Simulation summary

We ran PBEsol+D3(BJ) on Bi₃InTe₆(110) surface in Cmc2₁ (9.6 Å film) and found that its electron affinity (EA) is 4.56 eV. When Au₅Ag₂(100) surface in C2/c (12.8 Å film) is calculated with HSE06 hybrid DFT (remark: doubtful: it includes the strain energy of another functional's geometry), the surface energy per unit area is 1.01 J/m². We ran HSE03 on a (101̄0)-oriented film of GdPdSb (about 8 Å thick, with Au for the outermost Pd) and found that its E_vac − EF is 4.65 eV. We ran N12-SX on HfZr₂S₆ in R3̄ and found that its calculated bandgap energy is 1.95 eV.